Relaxed structures from a DFT study of the gas-phase oxidative addition Mo(EtCp)2 + H2O → MoH(EtCp)2(OH)

They can include metastable forms and fragments. Learned potentials proposed many of the starting structures.

A free molecule (14 C, 20 H, 1 Mo and 1 O atoms, singlet), relaxed in ωB97X-D3(BJ):
36
pbc="F F F"
Mo -0.672 0.155 -0.63
C 1.546 2.006 2.294
H 1.696 0.946 2.043
H 2.522 2.438 2.565
H 0.895 2.078 3.181
C 0.949 2.738 1.097
H 0.795 3.806 1.334
H 1.65 2.694 0.251
C -0.369 2.189 0.635
C -0.96 2.432 -0.636
H -0.543 3.078 -1.406
C -2.225 1.752 -0.704
H -2.957 1.834 -1.505
C -2.366 1.049 0.527
H -3.241 0.488 0.844
C -1.202 1.295 1.339
H -1.021 0.905 2.339
C 2.091 -2.647 0.572
H 3.151 -2.945 0.566
H 1.539 -3.398 1.16
H 2.01 -1.669 1.069
C 1.556 -2.542 -0.852
H 1.632 -3.517 -1.367
H 2.166 -1.829 -1.425
C 0.123 -2.103 -0.941
C -0.508 -1.592 -2.109
H -0.035 -1.5 -3.085
C -1.882 -1.297 -1.811
H -2.645 -0.995 -2.525
C -2.06 -1.586 -0.426
H -3 -1.546 0.118
C -0.81 -2.053 0.116
H -0.631 -2.366 1.142
H -0.267 0.747 -2.13
O 1.343 0.307 -0.415
H 1.73 0.648 -1.226
